Calculated properties

According to r2SCAN, BaLa2Se3 [P-3m1] has an energy of formation of -2.29 eV per atom.